DFT results

[r2SCAN+rVV10] OH-terminated α-cristobalite SiO2(101) bearing 4.9 single Si–OH groups per square nanometer, C atom (bonded to 3 H and Al; C-Al 1.96 Å) of intact adsorbed AlMe2Cl, at a coverage of 0.61/nm²: shortest C-H bond distance = 1.09 angstrom, longest C-H bond distance = 1.10 angstrom, perpendicular height above the outermost heavy atom of the adsorbate-free substrate = 1.6 angstrom
[r2SCAN+rVV10] bare Mo(110) slab, C atom (in C6H18HfN3; bonded to 3 H and N; C-N 1.45 Å) of the adsorbed product of the step Hf(NMe2)4 → Hf(NMe2)3* + NMe2*, at a coverage of 0.89/nm² (remark: the product may have lower forms): shortest C-H bond distance = 1.09 angstrom, longest C-H bond distance = 1.10 angstrom, perpendicular height above the outermost heavy atom of the adsorbate-free substrate = 4.2 angstrom